Calculated properties

At the r²SCAN level, He_i in gamma-Nb4N3 (space group I4/mmm, tetragonal) shows a binding energy of an extra helium atom to the host lattice of -3.84 eV, a relaxation volume of one He interstitial of 5.2 Å3 and a difference in total cell magnetic moment (with minus without one interstitial He atom) of 0.00 μ_B.
At the r²SCAN level, the (102) surface of Hf3V2Ga6 (space group Pmmn) shows a surface energy γ of 1.8 J m⁻².